Calculated properties

When a nearest-neighbor F_{O}–N_{O} pair in monoclinic ZrHfO₄ (#7) (polar orthorhombic phase, Hf and Zr in alternate (001) planes, charge 0, on the O site with 2 Zr at 2.04 to 2.16 Å and 1 Hf at 2.13 Å and the O site with 2 Hf at 2.12 to 2.24 Å and 2 Zr at 2.15 to 2.26 Å, atom: Hf with 5 O at 2.07 to 2.18 Å, 1 N at 2.17 Å and 1 F at 2.26 Å, 2.2 Å from the defect) is calculated with PBEsol ΔSCF on r2SCAN geometries (remark: such values missed their lab check, which had only other elements; the frozen core may make Hf's shifts 10 to 20% too large), the Hf 4f binding energy shift with respect to the pristine bulk is -0.15 eV.